originally adsorbate-free Ge(100) with buckled dimer rows in p(2×2) order, with 1.6 O nm⁻² added by adsorption, 1.28 nm² slab cell
functional: r2SCAN+rVV10
remark: a rebuilt layer, which a real surface needn't reach; this method missed its lab check on level shifts
HOMO level of the slab's upper half relative to vacuum: -5.22 eV
CBM of the slab's upper half vs. vacuum: -4.58 eV

surface of amorphous HfO2, initially clean, on which O atoms at an areal density of 7.5 nm⁻² have each been replaced with 2 F, 1.20 nm² slab cell
functional: r2SCAN+rVV10
remark: a rebuilt layer, which a real surface needn't reach; one patch of a glass that a learned potential made; the slab may be too thin
HOMO level of the slab's upper half relative to vacuum: -8.88 eV
CBM of the slab's upper half vs. vacuum: -4.28 eV

initially bare m-ZrO2(-111) after adsorption of 6.8 HBr/nm², 1.33 nm² slab cell
functional: HSE06//r2SCAN+rVV10
remark: a rebuilt layer, which a real surface needn't reach
HOMO level of the slab's upper half relative to vacuum: -7.73 eV
CBM of the slab's upper half vs. vacuum: -4.23 eV

4H-SiC(0001), with one H on each top Si atom, after adsorbing 1.0 HF per nm², 0.98 nm² slab cell
functional: HSE06//r2SCAN+rVV10
remark: a rebuilt layer, which a real surface needn't reach; on the hexagonally stacked one of this polytype's two terraces; r2SCAN+rVV10 missed its lab check on level shifts
HOMO level of the slab's upper half relative to vacuum: -6.91 eV
CBM of the slab's upper half vs. vacuum: -3.27 eV

rearranged form of bare β-Si3N4(0001), after replacing 2 N by 3 O at 4.0 places per nm², 1.50 nm² slab cell
functional: HSE06//r2SCAN+rVV10
remark: a rebuilt layer, which a real surface needn't reach
HOMO level of the slab's upper half relative to vacuum: -7.58 eV
CBM of the slab's upper half vs. vacuum: -1.98 eV

initially bare Si0.5Ge0.5(100), with buckled dimers (p(2×2)), after adsorbing 8.2 F per nm², 1.23 nm² cell
functional: r2SCAN+rVV10
remark: a rebuilt layer, which a real surface needn't reach; one random arrangement of the alloy; this method missed its lab check on level shifts
HOMO level of the slab's upper half relative to vacuum: -6.15 eV
CBM of the slab's upper half vs. vacuum: -5.46 eV

otherwise clean, siloxane-terminated (0001) surface of α-quartz SiO2 at an adsorbed HCl coverage of 1.4 nm⁻², 1.44 nm² slab cell
functional: r2SCAN+rVV10
remark: a rebuilt layer, which a real surface needn't reach
HOMO level of the slab's upper half relative to vacuum: -8.37 eV
CBM of the slab's upper half vs. vacuum: -2.07 eV

a rearranged form of amorphous Al2O3 with OH, after adsorbing 1.8 HCl per nm², 1.11 nm² cell
functional: r2SCAN+rVV10
remark: a rebuilt layer, which a real surface needn't reach; one patch of a glass that a learned potential made
HOMO level of the slab's upper half relative to vacuum: -6.71 eV
CBM of the slab's upper half vs. vacuum: -2.24 eV

fluorinated MgO (111) facet (13.1 bridging F/nm² before exchange) that has lost 6.6 O/nm² and gained 2 F for every O lost, 0.92 nm² slab cell
functional: r2SCAN+rVV10
remark: a rebuilt layer, which a real surface needn't reach
HOMO level of the slab's upper half relative to vacuum: -8.66 eV
CBM of the slab's upper half vs. vacuum: -2.81 eV

AlN(10-10), with one F on each top Al and one H on each top N, after replacing 4.3 N per nm² by 3 F each, 0.93 nm² slab cell
functional: HSE06//r2SCAN+rVV10
remark: a rebuilt layer, which a real surface needn't reach
HOMO level of the slab's upper half relative to vacuum: -6.32 eV
CBM of the slab's upper half vs. vacuum: -2.04 eV

initially clean α-MoO3(010) surface with 10.8 O atoms per nm² each replaced by 2 F, 1.29 nm² slab cell
functional: r2SCAN+rVV10
remark: a rebuilt layer, which a real surface needn't reach; the slab may be too thin
HOMO level of the slab's upper half relative to vacuum: -8.53 eV
CBM of the slab's upper half vs. vacuum: -6.26 eV

fluorinated bixbyite In2O3(111), with 3.4 bridging F per nm², 1.78 nm² slab cell
functional: HSE06//r2SCAN+rVV10
HOMO level of the slab's upper half relative to vacuum: -7.94 eV
CBM of the slab's upper half vs. vacuum: -5.20 eV